{"compound": "tetragonal iron nickel silicide (FeNiSi4)", "space_group": "P4/mmm, No. 123", "system": "(1 0 1) slab, spin polarization neglected", "method": "DFT (r2SCAN)", "surface energy per unit area [J/m^2]": 1.54}
{"compound": "hexagonal ruthenium boride (Ru2B)", "space_group": "P-6m2, No. 187", "system": "(20-23) slab", "method": "DFT (r2SCAN)", "surface energy per unit area [J/m^2]": 3.04}
{"compound": "Ba5Ga2", "space_group": "Ibam", "system": "(201) surface", "method": "r²SCAN+rVV10", "surface energy per unit area [J/m^2]": 0.49}
{"compound": "Sr32Ge8N31Cl", "space_group": "P1", "system": "(1-10) surface", "method": "DFT (r2SCAN)", "remark": "may be polar", "surface energy per unit area [J/m^2]": 0.68}
{"compound": "kyawthuite (BiSbO4)", "space_group": "C2/c", "system": "(111) surface", "method": "DFT (r2SCAN)", "surface energy per unit area [J/m^2]": 0.93}
{"compound": "monoclinic lanthanum yttrium oxide (LaYO3)", "space_group": "Cm, No. 8", "system": "(3 1 -3) slab", "method": "DFT (r2SCAN)", "surface energy per unit area [J/m^2]": 1.02}
{"compound": "cubic intermetallic Na4Pt7Ga6(2 1 1)", "space_group": "Im-3m, No. 229", "system": "different surface termination", "method": "DFT (r2SCAN)", "surface energy per unit area [J/m^2]": 0.97}
{"compound": "Ba2SrMgTa2O9", "space_group": "P3m1", "system": "(01-12) surface", "method": "DFT (r2SCAN)", "surface energy per unit area [J/m^2]": 1.07}